Simulation summary

Tl2Mn3O7 (space group P-1)
functional: PBE+U
volume: 15.1 Å³ per atom

PHF2 (space group P2_12_12_1), -0.75% equibiaxial strain in (001)
functional: rev-vdW-DF2
volume: 13.2 Å³ per atom

Co5Pd2 (space group C2/m)
functional: LDA
calculated energy gap: 0.00 eV

Li6CdCl8 (space group Fm-3m)
functional: MACE-MPA-0 (machine-learned potential)
bulk elastic modulus: 32 GPa

V6AgO15 (space group Cm)
functional: PBE+U
formation enthalpy: -2.18 eV/atom

TaW4C5 (space group P-6m2), +1.5% biaxial strain in the (0001) plane
functional: GGA-PBEsol
lattice constant a: 2.966 Å
c: 14.12 Å
calculated density: 15.07 g cm⁻³
average nearest-neighbor distance: 2.205 Å
minimum first-shell distance around W: 2.185 Å
maximum distance from W to its first-shell neighbors: 2.224 Å

Ta3TiVC5 (space group I4mm), ε_[001] = +1.5%, uniaxial
functional: GGA-PBE
volume: 10.8 Å³ per atom

Fe2PtPdNi4 (space group Pmmm), -1% equibiaxial strain in (001)
functional: GGA-PBEsol
maximum distance from Fe to its first-shell neighbors: 2.570 Å
strain along the (001) plane normal: 1.125 %

Ni3Pt (space group Pm-3m), keeping the Ni3Fe lattice
functional: LDA
remark: doubtful
net magnetic moment μ: 0.31 μ_B/atom
observed: unstrained Ni3Pt (Cu3Au type (L1_2), ordered, Pm-3m): saturation moment per atom = 0.38 μB (annealed, ordered; extrapolated to 0 K)

Mg6SSe5 (space group Cm)
functional: GGA-PBE
calculated density: 3.025 g cm⁻³
average nearest-neighbor distance: 2.550 Å
lattice constant a: 15.44 Å
unit-cell parameter b: 4.220 Å
c: 9.980 Å
β (conventional cell): 104.7 degrees

KBa2V3O9 (space group P-3m1)
functional: PBE+U
formation enthalpy: -2.65 eV/atom

BaMgVO4 (space group I4mm)
functional: LDA
electronic DOS in a window of about ±0.2 eV centered on the Fermi energy: 0.482 states/eV per atom
near-E_F spin polarization: 74.00 %
maximum atom-resolved spin moment: 0.458 Bohr magnetons